formula  space group  method  states at the Fermi level [per eV per atom]
orthorhombic Mg3PdZn2  Cmmm  r2SCAN meta-GGA  0.28
rhombohedral Cu18Ga  R-3  r2SCAN meta-GGA  0.29
orthorhombic Ca4AuInN2  Amm2  r2SCAN meta-GGA  0.22
cubic Pd4SnSe8  F-43m  r2SCAN meta-GGA  0.75
rhombohedral CaZr3Rh4  R-3m  r2SCAN meta-GGA  0.65
orthorhombic Ce3Pb5Sn2  Cmmm  r2SCAN meta-GGA  0.55
Sc6CS3  P21/c  r2SCAN meta-GGA  0.69
Sc4AuSnN  Cmcm  r2SCAN meta-GGA  0.55
orthorhombic La3Ni2Rh2Ge4  Immm  r2SCAN meta-GGA  0.63
orthorhombic FeCoRhIr  Pmmm  r2SCAN meta-GGA  0.56
tetragonal TaZnGa2  P4/mmm  r2SCAN meta-GGA  0.42
orthorhombic Pd8GaSb2  Immm  r2SCAN meta-GGA  0.31
orthorhombic Ca3Au9In2  Immm  r2SCAN meta-GGA  0.29
tetragonal Ti3Mn2In  P4/mmm  r2SCAN meta-GGA  0.40
orthorhombic Sr3Cu4Sn4  Immm  r2SCAN meta-GGA  0.39
tetragonal CeMo2Si2C  P4/mmm  r2SCAN meta-GGA  0.48